Simulation summary

compound	case	theory	remark	Cl-Si bond distance [Å]	perpendicular height above the outermost heavy atom of the adsorbate-free substrate [Å]
(101)-oriented α-cristobalite SiO₂ with a single-silanol surface concentration of 4.9 × 10¹⁴ cm⁻²	Cl atom (in Cl2H2NSi; bonded to Si; one of 2 alike) of the adsorbed product of the step O-SiCl3* + NH3 → O-SiCl2(NH2)* + HCl (earlier: SiCl4 binds at O-H and loses Cl as HCl), coverage 0.61 per nm²	r2SCAN+rVV10	the product may have lower forms	2.04	1.9